* gaseous ZnMe(CH2tBu), name: methyl(neopentyl)zinc: B2GP-PLYP-D3(BJ)//ωB97X-D3(BJ) ionization energy without geometry relaxation 8.77 eV
* gaseous SiMe3(NiPr2), name: (diisopropylamino)trimethylsilane: ωB97M-V//ωB97X-D3(BJ) (remark: not checked against measurements) ionization energy without geometry relaxation 7.67 eV, ionization energy (adiabatic) 7.25 eV